First-principles data

Crystal, Symmetry, Case, Theory, WF [eV]
AlB2, -, "(10-11) film, about 12 Å thick, with Mg for the outermost Al", PBEsol, 3.99
PtPdZn2, "Cmcm, orthorhombic", "(001) surface, 8.1 Å film", PBEsol, 4.67
CuAl2, Cmmm, "(010) surface, 11.6 Å film", PW91, 4.47
BN (boron nitride), -, "film with its surfaces parallel to the (110) planes, about 8 Å thick, with Ga for the outermost B", PBEsol, 3.10
LuAuSn, -, "film with its surfaces parallel to the (110) planes, about 7 Å thick", r2SCAN, 4.31
RuFeCoSi, "F-43m, cubic", "(110) surface, 8.0 Å film", LDA, 5.11
HfZrSe2Te2, "P2/m, monoclinic", "2D sheet, 1 layer", PBE+D3(BJ), 4.85
PdSe (palladium(II) selenide), "P6_3/mmc, hexagonal", "(11-20) surface, 3.9 Å film", PBEsol, 4.79